Simulation summary

Q: What does DFT (r2SCAN) give for LiNbO3-type ZnGeO₃ (R3c)?
A: The shear modulus is 115 GPa and the Young's modulus is 295 GPa.